Simulation summary

rev-vdW-DF2 predicts that the Mo((CH3)3CN) fragment adsorbed on the (110) surface of molybdenum (remark: a bond is so stretched that an adsorbate may be little more than its pieces; a ligand is bound by another atom than usual) has a net Bader charge on the adsorbate of -0.95 e, a work function change on adsorption (one adsorbate per 1.12 nm²) of -0.91 eV and a highest harmonic wavenumber of the adsorbate of 2999 cm-1.